formula & space group & system & method & remark & result \\
\hline
bixbyite indium sesquioxide & - & N-W pair (N_O–W_In), in its lowest form at each charge & r2SCAN & not checked against measurements & lowest principal value of the elastic dipole (positive if it expands the crystal) (charge +2, Fermi level at the valence band top) -2.4 eV; middle principal value of the elastic dipole (positive if it expands the crystal) (charge +2, Fermi level at the valence band top) -2.1 eV; highest principal value of the elastic dipole (positive if it expands the crystal) (charge +2, Fermi level at the valence band top) 0.4 eV \\
HfO2 & Pca21 & F on O's site next to Sc on Hf's site, charge -1, spin 1/2, on the O site with 3 Hf at a mean 2.10 Å, about C1 symmetry, nucleus: O with 4 Hf at 2.11 to 2.25 Å, 2.25 Å from the atom with the most spin & PBEsol on HSE06 geometries & this charge is never the stable one; the electron may be partly the host's own & isotropic ¹⁷O hyperfine coupling a -8.71 MHz; axial ¹⁷O hyperfine coupling b (A∥ = a + 2b) -5.99 MHz; quadrupole coupling eQVzz/h of ¹⁷O 1.04 MHz; net spin on the atom (in its Voronoi cell) 0.083 electrons \\
beta-gallia & - & Ag substitutional on Ga, charge +1, spin 1/2, on the Ga site with 6 O at a mean 2.00 Å, about C1 symmetry, nucleus: O with 3 Ga at 1.92 to 2.13 Å and 1 Ag at 2.04 Å, 2.7 Å from the atom with the most spin & HSE06 & - & net p spin on the atom (in its PAW sphere) 0.035 electrons \\
sulfur adatom on osmium (0001) & - & - & transition-state theory on RPBE with r²SCAN+rVV10's prefactor & the same calculation in r2SCAN+rVV10 missed its lab check on barriers & rate per path of hopping in the easiest direction (25 °C) 1500 s⁻¹; rate per path of hopping in the easiest direction (100 °C) 130000 s⁻¹; rate per path of hopping in the easiest direction (250 °C) 2.1e+07 s⁻¹; rate per path of hopping in the easiest direction (400 °C) 3.6e+08 s⁻¹ \\
m-zirconium oxide & - & C-Mg pair (C_O–Mg_Zr), in its lowest form at each charge & r2SCAN & the supercell may bias an open shell's anisotropy; not checked against measurements & slope of the formation energy with tensile biaxial strain in the (001) plane (charge 0) 1 meV/%; slope of the formation energy with tensile strain under uniaxial stress along [100] (charge 0) -74 meV/% \\
amorphous indium zinc oxide with an atomic In:Zn ratio of 2:1 & - & O atom (bonded to 3 In and 1 Zn; 2.78 Å from the defect) at an O vacancy (charge +2; the missing O was bonded to 2 In and 2 Zn; nearest metals Zn at 2.1 Å, In at 2.4 Å, Zn at 2.5 Å, In at 2.7 Å and In at 3.2 Å) & LAK on r²SCAN geometries & such values missed their lab check; a learned potential made the glass; the sign means little, as η is near 1 & quadrupole coupling C_Q of ¹⁷O 2.02 MHz \\
germanium & - & P-vacancy pair (P_Ge–V_Ge), in its lowest form at each charge & r2SCAN & - & lowest principal value of the elastic dipole (positive if it expands the crystal) (charge -2, Fermi level at the valence band top) -16.0 eV; middle principal value of the elastic dipole (positive if it expands the crystal) (charge -2, Fermi level at the valence band top) -7.8 eV; highest principal value of the elastic dipole (positive if it expands the crystal) (charge -2, Fermi level at the valence band top) -3.3 eV \\
bare, unpassivated (10-10) AlN & - & As atom (in AsH2; bonded to 2 H, and to 2 Al of the surface) of reacted AsH3 (split into AsH2 (on Al) and H (on N)), coverage 1.08 per nm² & PBEsol ΔSCF on r²SCAN+rVV10 geometries & not checked against measurements; other products may be lower & core-level As 3d5/2 binding-energy shift (relative to As bonded to 3 H in gaseous AsH3) -2.31 eV \\
hexagonal lanthanum(III) oxide & #164 & Mn substitutional on La, charge +1, spin 3/2, about Cs symmetry, nucleus: La with 7 O at 2.37 to 2.70 Å, 3.91 Å from the atom with the most spin, mean of 2 alike & PBEsol on HSE06 geometries & this charge is never the stable one & net spin on the atom (in its Voronoi cell) 0.006 electrons \\
surface reaction (CH3)2NNH2(ads) → N(CH3)2(ads) + NH2(ads) on CH2CHCHCH2-covered Ru(0001) (2.0 CH2CHCHCH2 per nm²) & - & 1.02 nm² cell & optB88-vdW//rev-vdW-DF2 & the same calculation in rev-vdW-DF2 missed its lab check on clean surfaces' barriers & activation barrier from the adsorbed reactant 0.23 eV; energy of the transition state less that on the clean surface, both relative to the gas 0.43 eV \\
AgGaP2S6 monolayer isostructural with monolayer CuInP2S6 & - & relaxed from a polar start & r²SCAN+rVV10 & not checked against measurements; it has no polar well & Ag-S distance (Ag with 6 neighbors) 2.74 Å; Ga-S distance (Ga with 6 neighbors) 2.50 Å \\
gaseous GaMe2(OiPr) & - & name: isopropoxodimethylgallium & G0W0@ωB97X-D3(BJ)//ωB97X-D3(BJ) & - & binding energy of occupied level 1 (counted from the highest, with levels of like energy grouped) 9.8 eV \\
wurtzite AlN(0001) sandwiched between short-circuited Ru(0001) electrodes & - & 8 cation planes thick, hcp Ru strained to fit the film, abrupt single-domain model, with 1/3 H added for each outermost cation at its top interface, polarized toward the top interface & RPBE on r²SCAN+rVV10 geometries & the same calculation in HSE06 missed its lab check & electron barrier (interface that the polarization points away from) 2.57 eV; electron barrier (interface that the polarization points toward) 2.70 eV; hole barrier (interface that the polarization points away from) 1.77 eV; hole barrier (interface that the polarization points toward) 1.64 eV \\
the aqueous cleavage of the Zn-O bond of Zn(OH)(H2O)2-OZn(OH)(H2O)2 (a cluster model of an oxide of In, Ga, Zn or Sn, such as IGZO or ITO) by acetic acid & - & 3 further explicit waters, etchant at 1 mol/L, an alternative to the lowest path found, a path on which the metal first binds the new group & ωB97M-V/C-PCM//B3LYP-D4 & this method missed its lab check; the metal has fewer neighbors than in many solids, so may react far more easily than its film; the metal may hold too few waters; ωB97M-V's barriers on metals are below measured ones; forms with a further bridge, which can be much lower, were left out & Gibbs energy barrier at 25 °C (largest rise from the reactants or any minimum reached first) 39.9 kJ/mol \\
an O vacancy holding one H in amorphous In-Si-Zn oxide (In:Si:Zn = 3:1:2) & - & 11 sampled sites that can trap electrons, Fermi level at the conduction band minimum & HSE06 (relaxed in HSE06) & a learned potential made the glass; not checked against measurements & share of sites whose stable charge is +1 100 % \\
non-crystalline In–Ga–Zn oxide with [In]:[Ga]:[Zn] = 1:4:1 & - & O atom (neighbours Ga at 1.83 Å (which has 5 O), Ga at 1.85 Å (5 O), In at 2.35 Å (7 O)), defect-free, quenched sample 5 & HSE06 ΔSCF on r²SCAN geometries & not checked against measurements; a learned potential made the glass & core-level O 1s binding-energy shift (relative to its element's mean in the defect-free film) -0.78 eV \\
O vacancy with 2 N in place of 2 O beside it near the interface of orthorhombic Hf0.5Zr0.5O2(100) on amorphous SiO2 & - & 0.7 Å into the orthorhombic Hf0.5Zr0.5O2 from interface 1 & TASK & one site in one model; involves a charge at which two N have bonded as N2 or its anion; the defect moves or rebonds away from this site; includes a wider rearrangement of the stack; the same calculation in HSE06 missed its lab check & transition level above valence band of orthorhombic Hf0.5Zr0.5O2 (+4/+3) 1.90 eV; transition level above valence band of orthorhombic Hf0.5Zr0.5O2 (+3/0) 2.86 eV \\
amorphous In-Ga oxide (In:Ga = 1:1) & - & O atom (bonded to 3 Ga; 2.75 Å from the defect) at an O vacancy holding two H (charge 0; as two H on metals; the missing O was bonded to 3 Ga; nearest metals Ga at 1.6 Å, Ga at 2.1 Å, Ga at 2.4 Å, In at 3.3 Å and Ga at 3.4 Å) & r2SCAN & such values missed their lab check; a learned potential made the glass; includes a lasting rearrangement of the glass & quadrupole coupling C_Q of ¹⁷O 6.06 MHz; field-gradient asymmetry η 0.37 \\
(110) surface of MgF2 & - & ligand transfer F* + HBr → Br* + HF, which hands Br to a top Mg atom (originally bonded to 5 F), 1.58 nm² cell & ωB97M-V//r²SCAN+rVV10 & not checked against measurements & adsorption energy before reaction (negative if bound) -0.71 eV \\
SiHCl3 adsorbed on Co/Si-terminated CoSi(100) precovered with 1.9 (EtCp) per nm² & - & 1.56 nm² cell & rev-vdW-DF2 & it may split as it lands & net Bader charge on the adsorbate -0.03 e; work function change on adsorption -0.04 eV; highest harmonic wavenumber of the adsorbate 2231 cm-1 \\
gallium(III) nitride & - & F-Ge pair (F_N–Ge_Ga), charge +1, Cs symmetry & r2SCAN & - & mean distance from F to 3 Ga neighbours (for the defect's F) 2.032 Å; net spin moment 0 μB \\
SiH3N(CH3)2* → N(CH3)2* + SiH3* on the Si-terminated HfSi(210) surface (b < c < a) & - & - & harmonic transition-state theory on rev-vdW-DF2 & this method missed its lab check on barriers & log10 of the forward rate constant in s⁻¹ (200 °C) 7.3; log10 of the forward rate constant in s⁻¹ (300 °C) 8.3; log10 of the forward rate constant in s⁻¹ (400 °C) 9.0; log10 of the backward rate constant in s⁻¹ (300 °C, per site at unit coverages) 7.7; log10 of the reaction probability per collision from the gas (300 °C) 0.0 \\
non-crystalline In–Ga–Zn oxide with [In]:[Ga]:[Zn] = 3:1:1 & - & O atom (bonded to 3 In and 1 Zn at 2.00 to 2.26 Å), defect-free, quenched sample 6 & HSE06 on r²SCAN geometries & such values missed their lab check; a learned potential made the glass & quadrupole coupling C_Q of ¹⁷O 4.00 MHz \\
indium(III) phosphide & - & Si-H pair (Si_In–H_i), charge +1, spin 1/2, about C3v symmetry, nucleus: P with 4 In at 2.55 to 2.56 Å, 8.67 Å from the atom with the most spin, mean of 3 alike & HSE06 & this charge is never the stable one & net spin on the atom (in its Voronoi cell) 0.014 electrons; net s spin on the atom (in its PAW sphere) 0.001 electrons; net p spin on the atom (in its PAW sphere) 0.007 electrons \\
aqueous [Zr(C4H4O5)(H2O)5]²⁺ & - & distorted capped trigonal prismatic, singlet, ligand bound by 1 alcohol O and 1 carboxyl O, protonated at carboxyl O; ligand, in any protonation state: L-malate & B3LYP-D4/C-PCM with no outer waters & - & O-H bond length of the most positive H 0.972 Å; zero-point energy 555.1 kJ/mol; coordination number of Zr 7 \\
polar orthorhombic (Pca21) Hf0.5Zr0.5O2 with Ti on 12.5% of the cation sites & - & (111) film at -2% biaxial strain, one quasi-random Hf14Zr14Ti4O64 cell, uniform polarization reversal with oxygen crossing the cation planes, through Pbcm & PBEsol & not checked against measurements & switching barrier 104.6 meV per formula unit; energy of the reversed state relative to the start, with the dopants left in place -2.2 meV per formula unit; spontaneous polarization (half the charge switched along c) 65.8 μC/cm² \\
TS1 structure for attack of H3PO4 on Si(OSiH3)F2-OSiH3 (a molecular model of SiO2) leading to Si–O cleavage in water & - & 4 further explicit waters, etchant at 1 mol/L, associative path; at this point: Si-O forms & ωB97M-V/SMD//B3LYP-D4 & - & Si-O Wiberg bond order (bond to the leaving group) 0.77; intrinsic atomic orbital charge on the central Si 2.01 e; intrinsic atomic orbital charge on the leaving O -1.01 e; Si-O Wiberg bond order (forming bond) 0.20 \\
amorphous In-Ga oxide (In:Ga = 3:1) & - & O atom (bonded to 2 In and 1 Ga at 1.82 to 2.14 Å), defect-free, quenched sample 5 & r2SCAN & such values missed their lab check; a learned potential made the glass & quadrupole coupling C_Q of ¹⁷O 3.95 MHz; field-gradient asymmetry η 0.65 \\
dimethylamine on bare RuO2 (110) & - & coverage 0.85 per nm², intact & r²SCAN+rVV10 & the slab's magnetism is unchecked; the slab's magnetism is probably much exaggerated & deformation energy of the surface 0.11 eV; deformation energy of the adsorbate 0.05 eV; interaction energy of the deformed adsorbate and surface -2.53 eV; nonlocal dispersion term of the adsorption energy -0.40 eV \\
vanadium monocarbide & #225 & in tension along [111], other stresses relaxed & PBEsol & past the first instability in r2SCAN & true tensile stress (at 10% tensile strain) 44.1 GPa; true tensile stress (at 12.5% tensile strain) 52.8 GPa; true tensile stress (at 15% tensile strain) 60.2 GPa; true tensile stress (at 17.5% tensile strain) 65.6 GPa; true tensile stress (at 20% tensile strain) 69.1 GPa; true tensile stress (at 22.5% tensile strain) 72.0 GPa \\
gaseous SiHMeCl & - & name: chlorohydrido(methyl)silicon & binary-encounter-Bethe (BEB) theory on G0W0 levels//ωB97X-D3(BJ) & this method missed its lab check & peak total electron-impact ionization cross section 10.5 Å² \\
Ta(110) + 0.8 F nm⁻² (terrace) & - & etch step *TaO + *F → TaOF(g) (the Ta is an adatom, and takes F from the terrace), 1.23 nm² cell & r²SCAN+rVV10 & not checked against measurements & reaction energy (to the separated products) 5.67 eV; reaction energy (to the adsorbed products, before desorption) -0.35 eV; desorption energy of the gaseous product 6.02 eV; reaction energy (to the adsorbed product in its lowest form found) -0.48 eV; desorption energy of the gaseous product (from its lowest adsorbed form found) 6.16 eV \\